Simulation summary

Compound; Case; Method; Remark; Built-in bias from the top-minus-bottom electron barrier difference at zero electric displacement [V]
ferroelectric o-phase (Pca21) Hf0.5Zr0.5O2 (001) layer between two grounded Ti-terminated TiN (111) contacts; 8 cation planes thick, ordered alloy, rock-salt TiN strained to fit the film, abrupt single-domain model, polarization counted from cubic fluorite, with 1/2 N added for each outermost cation at its top interface; LDA on r²SCAN+rVV10 geometries; "not checked against measurements; a band edge is near the Fermi level in r2SCAN+rVV10, so carriers may spill into the film; such voltages were far off in lab checks, mostly with the wrong sign"; 0.11
a shorted capacitor of polar (Pca21) Hf0.5Zr0.5O2 (111) between Ru(0001) electrodes; 6 cation planes thick, ordered alloy, hcp Ru strained to fit the film, abrupt single-domain model, polarization counted from cubic fluorite, with 1/2 O removed and 1/2 F added for each outermost cation at its top interface; LDA on r²SCAN+rVV10 geometries; "not checked against measurements; such voltages were far off in lab checks, mostly with the wrong sign"; -0.15
shorted capacitor of wurtzite Al0.67Sc0.33N (0001) on Ti-ended TiN(111) and under Ru(0001); 8 cation planes thick, ordered alloy with zigzag chains of the rarer cation, rock-salt TiN and hcp Ru strained to fit the film, abrupt single-domain model; TASK on r²SCAN+rVV10 geometries; "not checked against measurements; the bottom electrode is strained by up to 5.6%; such voltages were far off in lab checks, mostly with the wrong sign"; 0.49
tetragonal (P4mm) PbTiO3(001) sandwiched between short-circuited Pt(001) electrodes; 17 cation planes thick, ending in PbO, fcc Pt strained to fit the film, abrupt single-domain model, with Sr in place of all the outermost cations at its top interface; TASK on r²SCAN+rVV10 geometries; "not checked against measurements; carriers spilled into the film in r2SCAN+rVV10, so barriers and fields reflect a pinned band edge, not the interface; such voltages were far off in lab checks, mostly with the wrong sign"; -0.56